We ran r2SCAN on r2SCAN+rVV10 geometries on a surface Ir atom (bonded to 9 Ir, and to F of the adsorbate; level with the adsorbate-free surface's top heavy atom; one of 3 alike) beside the adsorbed product of the step MoF6 → MoF5* + F* on clean Ir(111) (coverage 0.98 per nm²) (remark: the product may have lower forms) and found that its Bader charge of Ir (ground state) is 0.20 e, its Bader charge of Ir (with the core hole, counting its charge) is 0.03 e and its range of the initial-state Ir 4f7/2 shifts over the like atoms (highest less lowest) is 0.29 eV.